According to PBEsol+D3(BJ), Li6CSe [P-6m2] has a DOS within ~0.2 eV of EF of 0.093 states/eV per atom.